Simulation summary

Task: estimate the PBEsol result for Ag2Ga2GeO6 (space group C2/m).
Answer: shortest Ga nearest-neighbour distance 1.966 Å and longest Ga–X distance (X = first-shell neighbor) 2.018 Å

Task: estimate the HSE06 result for Al2GaB2P5 (space group Cm, no. 8).
Answer: shortest Ga nearest-neighbour distance 2.303 Å and longest Ga–X distance (X = first-shell neighbor) 2.349 Å

Q: What does HSE06+D3 give for GaSF (space group R3m, no. 160) (at 8 GPa) (remark: doubtful: two programs disagree under rVV10)?
A: The shortest Ga nearest-neighbour distance is 1.756 Å and the longest Ga–X distance (X = first-shell neighbor) is 1.756 Å.